First-principles data

ωB97M-V//r2SCAN+rVV10 run on fluorinated monoclinic ZrO2(-111), with 18.0 F per nm², reaction Zr(hfac)* + F* + Hhfac(g) → Zr(hfac)2* + HF(g) at a top Zr atom (originally bonded to 6 F; already out on the surface, 6.4 Å from its lattice site), in a rebuilt form of the surface, 1.33 nm² cell (remark: not checked against measurements; crowded by its periodic images; the last uptake includes an O atom's return to its site; the surface has many rebuilt forms, and lower ones may exist; the surface is metastable, as it has a lower form) finished: reaction energy of the ligand's uptake = -0.79 eV
one-shot HSE06 on r2SCAN+rVV10 orbitals and geometries run on slab model of the orthorhombic Pca21 Hf0.5Zr0.5O2 (100) surface (free-standing, 6 cation layers), polar axis c, Hf and Zr in alternating planes, 1×2 cell, bare, doped with 2 In for Hf and 1 O vacancy per 51 Å² cell, dopants in the outermost cation layer at the face with the lower vacuum level before doping (remark: the same calculation in r2SCAN+rVV10 missed its lab check; the doped film is only metastable; the doped film is only metastable with the dopants in the middle; includes a rearrangement of a face with the dopants in the middle) finished: segregation energy from the film's middle (negative if favorable) = -0.618 eV per In
HSE06 on r2SCAN geometries run on a-InZnO (In:Zn = 1:5), O atom (bonded to 2 In and 1 Zn at 1.95 to 2.06 Å), quenched sample no. 3, free of defects (remark: such values missed their lab check; a learned potential made the glass) finished: quadrupole coupling C_Q of ¹⁷O = 5.63 MHz
HSE06 run on hafnium oxide [Pca2_1], vacancy–Zr complex (V_O–Zr_Hf), charge -1, spin 1/2, on the O site with 4 Hf at a mean 2.18 Å, about C1 symmetry, nucleus: O with 3 Hf at 2.11 to 2.22 Å and 1 Zr at 2.16 Å, 2.16 Å from the atom with the most spin (remark: the electron may be partly the host's own) finished: principal ¹⁷O hyperfine value (smallest in size) = -0.60 MHz, principal ¹⁷O hyperfine value (middle in size) = -0.73 MHz, principal ¹⁷O hyperfine value (largest in size) = -8.57 MHz, core-polarization part of the isotropic ¹⁷O hyperfine coupling = 0.83 MHz